First-principles data

Task: estimate the TASK result for a 2H-decorated Si vacancy near the Si4O5N2/Si(001) interface (in the silicon, 1.0 Å away from interface 1) (remark: one site in one model; shallow levels aren't counted; includes a wider rearrangement of the stack).
Answer: stable charge across the gap of Si 0.00 e

Q: What does HSE06 give for Si on Hf's site near the interface of HfO2/SiO2 on Si(001) (within amorphous SiO2, 0.1 Å from interface 3 (second SiO2/HfO2 boundary), 7 O neighbours at the site) (remark: one site in one model; shallow levels aren't counted; includes a wider rearrangement of the stack)?
A: The stable charge across the gap of Si is 0.00 e.

Q: What does HISS give for an O vacancy with added NH near the interface of SiO2 on Si(001) (model 2) (z = 5.2 Å into amorphous SiO2, with z = 0 at interface 1) (remark: one site in one model; shallow levels aren't counted)?
A: The stable charge across the gap of Si is 0.00 e.